First-principles data

[r2SCAN+rVV10] In2Cu2SeS3 (C2), (30-1) slab: surface energy per unit area = 0.7 J/m²
[r2SCAN meta-GGA] MgCaSi2O6 diopside, (11-1) slab: surface energy per unit area = 1.2 J/m²
[r2SCAN meta-GGA] scandium zirconium nitride (ScZr2N3) (P-3m1), (10-13) slab: surface energy per unit area = 2.0 J/m²
[r2SCAN meta-GGA] Cu2ZnSnTe2Se2 (P1), (1-10) surface (remark: may be polar): surface energy per unit area = 0.4 J/m²
[r2SCAN+rVV10] gallium aluminum antimonide (GaAl4Sb5) (I-4), (101) slab: surface energy per unit area = 0.8 J/m²
[r2SCAN meta-GGA] barium niobium sulfide (Ba3Nb2S7) (I4/mmm), (100) slab: surface energy per unit area = 0.5 J/m²
[r2SCAN meta-GGA] intermetallic Sc3Al (P63/mmc), (20-21) slab: surface energy per unit area = 1.3 J/m²
[r2SCAN+rVV10] SbAsSe3 (Pnma), (103) surface: surface energy per unit area = 0.2 J/m²
[r2SCAN meta-GGA] intermetallic LaPd5 (P6/mmm), (11-21) slab: surface energy per unit area = 1.4 J/m²
[r2SCAN meta-GGA] intermetallic SrAg2Bi2 (P4/nmm), (111) slab: surface energy per unit area = 0.5 J/m²
[r2SCAN meta-GGA] intermetallic HfNb2Mo (Immm), (010) slab: surface energy per unit area = 2.3 J/m²
[r2SCAN meta-GGA] titanium tantalum boride (TiTa3B4) (Cm), (001) slab: surface energy per unit area = 3.7 J/m²
[r2SCAN+rVV10] intermetallic Y3Au4Zn2 (Amm2), (102) slab: surface energy per unit area = 1.4 J/m²
[r2SCAN meta-GGA] intermetallic CaAu2Zn3 (P6/mmm), (11-21) slab: surface energy per unit area = 1.0 J/m²
[r2SCAN+rVV10] barium calcium arsenide (Ba2CaAs2) (Ibam), (121) slab: surface energy per unit area = 0.7 J/m²
[r2SCAN meta-GGA] intermetallic Zr4Al5 (I4/mmm), (001) slab: surface energy per unit area = 1.8 J/m²